Computed values

V12Ga3Sn [Pmmm]
functional: DFT-r2SCAN
calculated band gap including spin-orbit coupling: 0.00 eV

CaMg2Au2 [I4/mmm]
functional: DFT-r2SCAN
calculated band gap including spin-orbit coupling: 0.00 eV

TiW4B6 [Cmmm]
functional: DFT-r2SCAN
calculated band gap including spin-orbit coupling: 0.00 eV

AuBiAs2 [C2/m]
functional: DFT-HSE06
calculated band gap including spin-orbit coupling: 0.00 eV

Ir4PtAl5 [P4/mmm]
functional: DFT-r2SCAN
calculated band gap including spin-orbit coupling: 0.00 eV

NiSn2Te2F2 [P-4m2]
functional: DFT-HSE06
calculated band gap including spin-orbit coupling: 0.00 eV

ZrPd4Pt [Cmmm]
functional: DFT-r2SCAN
calculated band gap including spin-orbit coupling: 0.00 eV

RbK2CmV2O8 [P-3m1]
functional: DFT-r2SCAN
calculated band gap including spin-orbit coupling: 2.46 eV

Hf2TiRh3 [Immm]
functional: DFT-r2SCAN
calculated band gap including spin-orbit coupling: 0.00 eV

SrAlI [R3m]
functional: r2SCAN+rVV10
calculated band gap including spin-orbit coupling: 0.00 eV

BaCaAu2Ge2 [P-3m1]
functional: DFT-r2SCAN
calculated band gap including spin-orbit coupling: 0.00 eV

WRu2Pt [P4/mmm]
functional: DFT-r2SCAN
calculated band gap including spin-orbit coupling: 0.00 eV

K3Ce3SnSe8 [R-3m]
functional: r2SCAN+rVV10
calculated band gap including spin-orbit coupling: 0.00 eV

Au4InBi2Sb [I4/mmm]
functional: DFT-HSE06
calculated band gap including spin-orbit coupling: 0.00 eV

Sr4BiAs2 [I-42d]
functional: r2SCAN+rVV10
calculated band gap including spin-orbit coupling: 0.00 eV

Ni2InTe3 [P-3m1]
functional: DFT-HSE06
calculated band gap including spin-orbit coupling: 0.00 eV

La5Ag4Au [P4/mmm]
functional: DFT-r2SCAN
calculated band gap including spin-orbit coupling: 0.00 eV

KPdPu2Se4 [Cmcm]
functional: r2SCAN+rVV10
calculated band gap including spin-orbit coupling: 0.00 eV

LaIn2S4 [Cmcm]
functional: DFT-HSE06
calculated band gap including spin-orbit coupling: 0.00 eV

Li2MgSbH [P4/mmm]
functional: DFT-HSE06
calculated band gap including spin-orbit coupling: 0.00 eV

K2Mg5Pb3 [I4/mmm]
functional: DFT-r2SCAN
calculated band gap including spin-orbit coupling: 0.00 eV

Tl4RhSbCl12 [P4/mmm]
functional: r2SCAN+rVV10
calculated band gap including spin-orbit coupling: 0.46 eV

Tb6CoTe2 [Pmc2_1]
functional: r2SCAN+rVV10
remark: 4f levels left out
calculated band gap including spin-orbit coupling: 0.00 eV

ordered Hf0.5Ti0.5Si [Pmn2_1]
functional: DFT-r2SCAN
calculated band gap including spin-orbit coupling: 0.00 eV